Computed values

crystal, functional, valence-band edge of the film above that of the substrate [eV], conduction-band edge of the film above that of the substrate [eV], experiment
Fm-3m CaO(100) on F-43m GaN(110), r2SCAN+rVV10 with HSE06 band edges, -0.647, 1.66, "the interface of GaN with CaO: valence band offset = 1 eV (GaN's edge is the higher, film, XPS), conduction band offset = 2.5 eV (CaO's edge is the higher, film, XPS)"
SrCaSn(100) covered by Sr₂Ge(100), r2SCAN+rVV10 with HSE06 band edges, -0.214, -0.0502, -